DFT results

We ran DFT (PBEsol) on Ni on the Mn site in CaMnAsBi (I-4m2, No. 119) (under +3% of biaxial strain in the (001) plane (on the ordered crystal's own axes), 1 in 10) (remark: doubtful: the moment doesn't fit the electron count, so bands are partly filled on this k-mesh) and found that its total spin magnetic moment of the cell is 2.483 Bohr magnetons and its largest local magnetic moment (spin contribution) is 3.289 Bohr magnetons. We ran r2SCAN+rVV10 on a nanosheet of BiSbSe<sub>3</sub> (R3m, No. 160) (3 layers) (remark: doubtful) and found that its electron affinity is 5.0 eV. When a nanosheet of GeCrTe<sub>3</sub> is calculated with SCAN, the electron affinity is 4.6 eV. When a neutral missing S atom (next to 3 Hf) in SnHfS<sub>2</sub>Se<sub>2</sub> (P3m1, No. 156) (24-atom cell) is calculated with DFT-LDA (remark: doubtful: the moment doesn't fit the electron count, so bands are partly filled on this k-mesh), the total spin magnetic moment of the cell is 1.021 Bohr magnetons and the largest local magnetic moment (spin contribution) is 0.110 Bohr magnetons. We ran LAK on Al<sub>2</sub>Ni<sub>4</sub>CoSi<sub>3</sub> (Amm2, No. 38) and found that its DOS near E<sub>F</sub> (about ±0.4 eV) is 0.373 states/eV per atom. When the (110) surface of zinc-blende AlN (6.2 Å film) is calculated with DFT (PBEsol), the valence band maximum below the vacuum level is 5.8 eV. Experimentally, AlN (P63mc) has an ionisation energy of 9.5 eV (air-exposed epitaxial film, unchanged after sputter and anneal, synchrotron ARUPS). When a neutral P vacancy (4-fold site) in InBP2 (P3m1) (36-atom cell) is calculated with DFT (PBEsol), the DOS near E<sub>F</sub> (about ±0.4 eV) is 0.164 states/eV per atom. We ran HSE06@PBE on the (001) surface of rock-salt LiBr (Fm-3m) (13.5 Å film) and found that its valence band maximum below the vacuum level is 7.4 eV.